Simulation summary

Ta2FeAl3 (P63/mmc) / r²SCAN / L* (CIELAB colour) 77 / color coordinate a* 1 / color parameter b* 0.00 / metric chroma C*ab 1
FeNi₃ (P4/mmm) / r²SCAN / L* (CIELAB colour) 85 / color coordinate a* -1 / color parameter b* 0.00 / metric chroma C*ab 1
ZrTi₂Co (Cmcm) / r²SCAN / L* (CIELAB colour) 80 / color coordinate a* 0.00 / color parameter b* 0.00 / metric chroma C*ab 0.00
YMg₉Pd₃ (C2/m) / r²SCAN / L* (CIELAB colour) 86 / color coordinate a* -1 / color parameter b* 13 / metric chroma C*ab 13
Tb₄HfAl₁₅ (R3̄m) / r²SCAN / L* (CIELAB colour) 80 / color coordinate a* 0.00 / color parameter b* -1 / metric chroma C*ab 1
Sr₂RhCu₂ (Immm) / r²SCAN / L* (CIELAB colour) 78 / color coordinate a* -1 / color parameter b* 4 / metric chroma C*ab 4
NiPd (Pmma) / r²SCAN / L* (CIELAB colour) 84 / color coordinate a* 1 / color parameter b* 2 / metric chroma C*ab 3
Nb₂RuPd (P4/mmm) / r²SCAN / L* (CIELAB colour) 84 / color coordinate a* -2 / color parameter b* 4 / metric chroma C*ab 4